Computed values

## K4CuO2I2 [Ibam]
r2SCAN results
energy of formation: -1.4 eV per atom

## MoReOs [Ama2]
r2SCAN results
energy of formation: 0.1 eV per atom